Simulation summary

[r²SCAN on r²SCAN+rVV10 geometries] bare GaN(10-10), surface N atom (bonded to 3 Ga, and to Al of the adsorbate; level with the adsorbate-free surface's top heavy atom; one of 2 alike) beside reacted AlCl3 (split into AlCl2 (on Ga and N) and Cl (on Ga)), coverage 1.01 per nm² (remark: other products may be lower): Bader charge of N (ground state) = -1.79 e, Bader charge of N (with the core hole, counting its charge) = -1.44 e, range of the initial-state N 1s shifts over the like atoms (highest less lowest) = 0.18 eV